Calculated properties

crystal; system; functional; Mo–sulfuryl O bond length [Å]; Mo–O(oxo) bond distance [Å]; length of the Mo–O(H) bond [Å]; shortest molybdenum–water bond length [Å]; longest Mo–OH2 bond length [Å]
[MoO(SO₄)(OH)(H₂O)₃] in aqueous solution; "distorted octahedral, doublet, ligand bound by 1 sulfuryl O; ligand, in any protonation state: sulfate"; B3LYP-D4/C-PCM with no outer waters; 1.980; 1.675; 1.896; 2.126; 2.312